Calculated properties

Q: What does r2SCAN give for TaNb₂O₃ (#131)?
A: The density is 9.20 g/cm³, the energy above competing phases is 5 meV/atom and the cohesive energy is 7.09 eV/atom.